First-principles data

Formula; Space group; Case; Theory; Median energy of optical excitations [eV]
ZrS2O6; P-3m1; -; optPBE-vdW; 7.311
rhombohedral Bi2 Ga1 La1 O6; R3; using the Bi2LaAlO6 cell parameters; PBEsol; 5.916